When Ti3Ir4Zn (Pmma) is calculated with r²SCAN, the Vzz(Zn) is -1.20 ×10²¹ V/m², the quadrupole asymmetry parameter for zinc is 0.23, the modulus of the zinc nuclear quadrupole coupling e²Qq/h is 3.55 MHz and the highest Zn NQR frequency is 1.05 MHz.

We ran r²SCAN on CaSi7N10 (Pc, monoclinic) and found that its Vzz(Ca) is -2.92 ×10²¹ V/m², its quadrupole asymmetry parameter for calcium is 0.57, its modulus of the calcium nuclear quadrupole coupling e²Qq/h is 2.88 MHz and its highest Ca NQR frequency is 0.595 MHz.

When RaLi2P2 (I4/mmm, tetragonal) is calculated with r²SCAN, the Vzz(Li) is 0.02 ×10²¹ V/m², the quadrupole asymmetry parameter for lithium is 0.00, the modulus of the lithium nuclear quadrupole coupling e²Qq/h is 0.020 MHz, the highest Li NQR frequency is 0.010 MHz, the Vzz(Ra) is 18.4 ×10²¹ V/m² and the quadrupole asymmetry parameter for radium is 0.00.

When BiYCaSrO6 (P222, orthorhombic) is calculated with r²SCAN, the Vzz(Y) is 1.16 ×10²¹ V/m², the quadrupole asymmetry parameter for yttrium is 0.58, the Vzz(Bi) is 2.59 ×10²¹ V/m², the quadrupole asymmetry parameter for bismuth is 0.39, the modulus of the bismuth nuclear quadrupole coupling e²Qq/h is 26.4 MHz and the highest Bi NQR frequency is 4.35 MHz.

When Ti2TaIn (P4/mmm) is calculated with r²SCAN, the Vzz(Ti) is 0.59 ×10²¹ V/m², the quadrupole asymmetry parameter for titanium is 0.00, the modulus of the titanium nuclear quadrupole coupling e²Qq/h is 3.53 MHz, the highest Ti NQR frequency is 0.756 MHz, the Vzz(Ta) is 28.7 ×10²¹ V/m² and the quadrupole asymmetry parameter for tantalum is 0.00.

When Ti3V2Zn (P4/mmm) is calculated with r²SCAN, the Vzz(V) is 1.16 ×10²¹ V/m², the quadrupole asymmetry parameter for vanadium is 0.00, the modulus of the vanadium nuclear quadrupole coupling e²Qq/h is 1.46 MHz, the highest V NQR frequency is 0.314 MHz, the Vzz(Zn) is -1.31 ×10²¹ V/m² and the quadrupole asymmetry parameter for zinc is 0.00.

We ran r²SCAN+rVV10 on Cs2PbBr3Cl (Immm) and found that its Vzz(Cs) is -2.37 ×10²¹ V/m², its quadrupole asymmetry parameter for cesium is 0.21, its modulus of the cesium nuclear quadrupole coupling e²Qq/h is 0.196 MHz, its highest Cs NQR frequency is 0.042 MHz, its Vzz(Pb) is 5.62 ×10²¹ V/m² and its quadrupole asymmetry parameter for lead is 0.88.

When Fr2RbSbBr6 (Fm-3m) is calculated with r²SCAN+rVV10, the Vzz(Fr) is 0.00 ×10²¹ V/m², the Vzz(Rb) is 0.00 ×10²¹ V/m², the Vzz(Sb) is 0.00 ×10²¹ V/m², the Vzz(Br) is 20.6 ×10²¹ V/m², the quadrupole asymmetry parameter for bromine is 0.00 and the modulus of the bromine nuclear quadrupole coupling e²Qq/h is 154 MHz.